First-principles data

K2MnF4 (space group I4/mmm) by r²SCAN+U -> V/N 16.4 Å^3/atom
cubic perovskite CsGeI₃ by r²SCAN+rVV10 -> total magnetic moment per atom 0.00 Bohr magnetons per atom